r2SCAN run on AgBSi in P63/mmc, under an applied pressure of 2.5 GPa finished: near-Fermi-level density of states (DOS, window half-width ≈ 0.2 eV) = 0.139 states/eV per atom
PBEsol run on LiMgPtSn in F-43m finished: near-Fermi-level density of states (DOS, window half-width ≈ 0.2 eV) = 0.269 states/eV per atom
revTPSS run on ZrNbO4 in R-3m finished: near-Fermi-level density of states (DOS, window half-width ≈ 0.2 eV) = 0.914 states/eV per atom
PBEsol run on Co2CuNi in Cmmm finished: near-Fermi-level density of states (DOS, window half-width ≈ 0.2 eV) = 1.179 states/eV per atom, Fermi velocity averaged over the Fermi surface = 2.590 10⁵ m/s, near-E_F spin polarization = -72.45 %, largest on-site spin moment = 1.624 Bohr magnetons
vdW-DF-C09 run on NiPt3Si4 in Pm, (100) in-plane biaxial strain of +3% finished: near-Fermi-level density of states (DOS, window half-width ≈ 0.2 eV) = 0.326 states/eV per atom
LDA run on ordered Ta0.5Nb0.5C in C2/m, lattice parameters set to TaNbN2 values finished: near-Fermi-level density of states (DOS, window half-width ≈ 0.2 eV) = 0.327 states/eV per atom
PBEsol run on PdCoOS in R3m, uniaxial strain ∥ [0001]: +2.4% (remark: doubtful) finished: near-Fermi-level density of states (DOS, window half-width ≈ 0.2 eV) = 0.487 states/eV per atom
PBE run on rock-salt TaC in Fm-3m finished: near-Fermi-level density of states (DOS, window half-width ≈ 0.2 eV) = 0.313 states/eV per atom, Fermi velocity averaged over the Fermi surface = 9.635 10⁵ m/s
PBEsol run on NbRuCo in Imma, (100) in-plane biaxial strain of -2% finished: near-Fermi-level density of states (DOS, window half-width ≈ 0.2 eV) = 1.319 states/eV per atom, strain energy per atom = 16.48 meV/atom, average in-plane normal stress (+ tensile, − compressive) = -9.971 GPa
PBE run on TaWMoSi6 in Cm, +1.5% shear strain between [100] and [010] finished: near-Fermi-level density of states (DOS, window half-width ≈ 0.2 eV) = 0.252 states/eV per atom
LDA run on Ta2Ti2CN3 in Cm finished: near-Fermi-level density of states (DOS, window half-width ≈ 0.2 eV) = 0.489 states/eV per atom
PBE run on ordered W0.5Mo0.5 in Cmmm, -3% biaxial strain in (100), no Poisson relaxation finished: near-Fermi-level density of states (DOS, window half-width ≈ 0.2 eV) = 0.518 states/eV per atom, strain energy per atom = 65.41 meV/atom, average in-plane normal stress (+ tensile, − compressive) = -23.30 GPa
rSCAN run on RhCo3 in P-6m2 finished: near-Fermi-level density of states (DOS, window half-width ≈ 0.2 eV) = 0.844 states/eV per atom, Fermi velocity averaged over the Fermi surface = 3.671 10⁵ m/s, near-E_F spin polarization = -60.02 %, largest on-site spin moment = 1.961 Bohr magnetons
PBEsol run on TaNbSe5 in I4mm, under an applied pressure of 4 GPa finished: near-Fermi-level density of states (DOS, window half-width ≈ 0.2 eV) = 0.460 states/eV per atom
PBEsol run on RuCoSi4 in R-3m finished: near-Fermi-level density of states (DOS, window half-width ≈ 0.2 eV) = 0.348 states/eV per atom
LDA run on GeZnTe2 in R-3m finished: near-Fermi-level density of states (DOS, window half-width ≈ 0.2 eV) = 0.307 states/eV per atom, Fermi velocity averaged over the Fermi surface = 8.043 10⁵ m/s, arithmetic mean of the Voigt and Reuss shear moduli = 29.32 GPa, E_VRH = 76.11 GPa, C11 = 99.68 GPa, C12 = 41.83 GPa